Computed values

Calculations on TiCoNiSi6 (I4mm) with DFT (LDA) yield a bulk modulus of 164 GPa. With PET-OMAD-S (machine-learned potential), we obtain for orthorhombic PdAg2ZnAl4 (Amm2, no. 38) a bulk modulus of 99 GPa. With MACE-MPA-0 (machine-learned potential), we obtain for tetragonal Hf4CN3 (I4/mmm, no. 139) a bulk modulus of 299 GPa. Calculations on Cu3In2AlO6 (C2/m) with MACE-MPA-0 (machine-learned potential) yield a bulk modulus of 131 GPa. Calculations on SiGeC2 (P4/mmm) with RPBE yield a bulk modulus of 191 GPa. Calculations on rhombohedral MgSnAs2 (R3m, no. 160) with SevenNet-l3i5 (machine-learned potential) yield a bulk modulus of 43 GPa. Calculations on orthorhombic Cd4SeS2Te (Pmm2, no. 25) with PET-OMat-S (machine-learned potential) yield a bulk modulus of 45 GPa. Calculations on Ga6P5N (P31m) with MACE-MPA-0 (machine-learned potential) yield a bulk modulus of 75 GPa. With PET-OMAD-S (machine-learned potential), we obtain for orthorhombic Zr3WRu2Si3 (Amm2, no. 38) a bulk modulus of 185 GPa. Calculations on Ge11Si (P3m1) with GFN1-xTB (tight binding) yield a bulk modulus of 69 GPa. With PET-MAD-S 1.6 (machine-learned potential), we obtain for monoclinic W3MoGe3Si5 (Cm, no. 8) a bulk modulus of 189 GPa. With PET-OMat-S (machine-learned potential), we obtain for hexagonal TaSiC2 (P63mc, no. 186) a bulk modulus of 192 GPa. Calculations on monoclinic InGaAl4P4As2 (C2, no. 5) with PET-OMAD-S (machine-learned potential) yield a bulk modulus of 74 GPa. Calculations on tetragonal silicon diselenide (SiSe2) (I-42d, no. 122) with SevenNet-l3i5+D3(BJ) (machine-learned potential) yield a bulk modulus of 26 GPa. Calculations on rock-salt lithium chloride with DFT (r2SCAN) yield a bulk modulus of 36 GPa. When LiCl (Fm-3m) is measured, the bulk modulus is 28.73 GPa (rock salt, 300 K, adiabatic, ultrasonic pulse). With LAK, we obtain for tetragonal ordered Sc0.5In0.5N (P4/mmm, no. 123) a bulk modulus of 185 GPa. With PET-OMat-S (machine-learned potential), we obtain for orthorhombic CaMgScGe2 (Cmmm, no. 65) a bulk modulus of 60 GPa. Calculations on tetragonal ordered Mg0.8Zn0.2O (I4/m, no. 87) with SevenNet-l3i5 (machine-learned potential) yield a bulk modulus of 150 GPa. With PET-OMat-S (machine-learned potential), we obtain for bcc tantalum a bulk modulus of 187 GPa. When it is measured, the bulk modulus is 194.2 GPa (298 K, isothermal, ultrasonic). With GFN1-xTB (tight binding), we obtain for tetragonal tin (Sn) (I4/mmm, no. 139) a bulk modulus of 53 GPa. As measured, Sn (I41/amd) has a bulk modulus of 53 GPa. With MACE-MPA-0+D3(BJ) (machine-learned potential), we obtain for orthorhombic Sc2AlInN4 (Pmmm, no. 47) a bulk modulus of 215 GPa. Calculations on SnSi7Ge3C5 (Cm) with DFT (LDA) yield a bulk modulus of 132 GPa. Calculations on silicon-I with DFT-PBE yield a bulk modulus of 89 GPa. As measured, it has a bulk modulus of 97.8 GPa. With MACE-MPA-0+D3(BJ) (machine-learned potential), we obtain for trigonal HfZr3P4I4 (P3m1, no. 156) a bulk modulus of 26 GPa. Calculations on orthorhombic Fe2Co2PtNi7 (Pmm2, no. 25) with PET-OMat-S (machine-learned potential) yield a bulk modulus of 172 GPa. With DFT-PBEsol, we obtain for orthorhombic ordered Mg0.75Zn0.25F2 (Immm, no. 71) a bulk modulus of 101 GPa. Calculations on orthorhombic Sr6SiGeO2 (Imm2, no. 44) with MACE-MPA-0+D3(BJ) (machine-learned potential) yield a bulk modulus of 56 GPa. With EAM (force field), we obtain for cubic Co3Ag (Pm-3m, no. 221) a bulk modulus of 160 GPa. Calculations on hexagonal Ta5NbN6 (P-62m, no. 189) with MACE-MPA-0 (machine-learned potential) yield a bulk modulus of 353 GPa. With PET-OMat-S+D3(BJ) (machine-learned potential), we obtain for Cd8TeSe6S (F-43m) a bulk modulus of 49 GPa. Calculations on orthorhombic BeZnTa6Ga2 (Amm2, no. 38) with PET-OMat-S (machine-learned potential) yield a bulk modulus of 172 GPa. Calculations on trigonal NbSi3C4 (P3m1, no. 156) with PET-OMat-S (machine-learned potential) yield a bulk modulus of 195 GPa.